Simulation summary

InB$_{7}$N$_{8}$ in Cmm2, #35, pressurized to 4 GPa by GFN1-xTB (tight binding) (remark: doubtful) => hole effective mass (harmonic mean over directions) 0.787 m_0
TlAlTi$_{2}$S$_{6}$ in Pmm2, #25 by DFT (PBEsol) => hole effective mass (harmonic mean over directions) 0.748 m_0
molybdenum disulfide, freestanding sheet by non-SCC DFTB+LJ (tight binding) => hole effective mass (harmonic mean over directions) 0.694 m_0
chalcopyrite magnesium silicon nitride in I$\bar{4}$2d, #122 by DFT (PBEsol) => hole effective mass (harmonic mean over directions) 1.423 m_0